Computed values

| formula | space group | functional | zero-point renormalization of the band gap at fixed lattice parameters [meV] | phonon-induced band gap shift at 300 K excluding thermal expansion [meV] |
|---|---|---|---|---|
| rock-salt CsH | Fm-3m | PBEsol's harmonic phonons | -307 | -284 |